compound  case  functional  remark  result
gaseous CuCp(N2)  name: (cyclopentadienyl)(dinitrogen)copper  ωB97M-V//ωB97X-D3(BJ)  not checked against measurements; the ion is at best metastable  electron affinity E(optimized neutral) − E(optimized anion) -0.12 eV; VDE of the anion 0.81 eV
gaseous Mo(CF3)Cl4  name: tetrachloro(trifluoromethyl)molybdenum  ωB97M-V//ωB97X-D3(BJ)  not checked against measurements  electron affinity E(optimized neutral) − E(optimized anion) 4.43 eV
gaseous SnH2Et2  name: diethyldihydridotin  B2GP-PLYP-D3(BJ)//ωB97X-D3(BJ)  not checked against measurements; the ion is at best metastable  electron affinity E(optimized neutral) − E(optimized anion) -0.71 eV; VDE of the anion 0.87 eV
gaseous Mo(C2H4)  name: (ethylene)molybdenum  r2SCAN-D4//ωB97X-D3(BJ)  not checked against measurements; a ground state's spin is unsure  electron affinity E(optimized neutral) − E(optimized anion) 0.41 eV; VDE of the anion 0.39 eV
gaseous BCl(NH3)  name: amminechloroboron  r2SCAN-D4//ωB97X-D3(BJ)  not checked against measurements; the ion is at best metastable; a dipole-bound anion wouldn't show in this basis  adiabatic EA with the anion optimized to a complex of weakly interacting fragments 0.11 eV
gaseous ZrCl3(AsH3)  name: (arsine)trichlorozirconium  ωB97M-V//ωB97X-D3(BJ)  not checked against measurements  electron affinity E(optimized neutral) − E(optimized anion) 1.34 eV
gaseous InMe2(C2H4)  name: (ethylene)dimethylindium  ωB97M-V//ωB97X-D3(BJ)  not checked against measurements  electron affinity E(optimized neutral) − E(optimized anion) 0.89 eV
gaseous TaO(OH)3  name: trihydroxooxotantalum  PBE0-D3(BJ)//ωB97X-D3(BJ)  not checked against measurements; the ion is at best metastable  electron affinity E(optimized neutral) − E(optimized anion) -0.25 eV; VDE of the anion 1.26 eV
gaseous acac  name: the neutral radical of the acetylacetonato ligand  r2SCAN-D4//ωB97X-D3(BJ)  this method's mean absolute error is over its lab check's limit  electron affinity E(optimized neutral) − E(optimized anion) 2.71 eV
gaseous Zn(vinyl)2  name: divinylzinc  CCSD(T)//ωB97X-D3(BJ)  not checked against measurements; the ion is at best metastable  electron affinity E(optimized neutral) − E(optimized anion) -0.34 eV; VDE of the anion 0.47 eV
gaseous AlH3(OMe2)  name: (dimethyl ether)trihydridoaluminium  ωB97M-V//ωB97X-D3(BJ)  not checked against measurements; the ion is at best metastable; a dipole-bound anion wouldn't show in this basis  adiabatic EA with the anion optimized to a complex of weakly interacting fragments -0.52 eV
gaseous Hf(SiH3)(OMe)3  name: trimethoxo(silyl)hafnium  B2GP-PLYP-D3(BJ)//ωB97X-D3(BJ)  not checked against measurements; the ion is at best metastable; a dipole-bound anion wouldn't show in this basis  electron affinity E(optimized neutral) − E(optimized anion) -0.31 eV
gaseous Al(CH2tBu)Cl2  name: dichloro(neopentyl)aluminium  B2GP-PLYP-D3(BJ)//ωB97X-D3(BJ)  not checked against measurements  electron affinity E(optimized neutral) − E(optimized anion) 0.82 eV; VDE of the anion 1.91 eV
gaseous ZnH(OiPr)  name: hydrido(isopropoxo)zinc  B2GP-PLYP-D3(BJ)//ωB97X-D3(BJ)  not checked against measurements; the ion is at best metastable  electron affinity E(optimized neutral) − E(optimized anion) -0.11 eV; VDE of the anion 0.83 eV
gaseous NiCp  name: (cyclopentadienyl)nickel  ωB97M-V//ωB97X-D3(BJ)  not checked against measurements; a ground state's spin is unsure  electron affinity E(optimized neutral) − E(optimized anion) 0.61 eV; VDE of the anion 0.71 eV
gaseous IrI4  name: iridium tetraiodide  PBE0-D3(BJ)//ωB97X-D3(BJ)  not checked against measurements; a ground state's spin is unsure  electron affinity E(optimized neutral) − E(optimized anion) 3.84 eV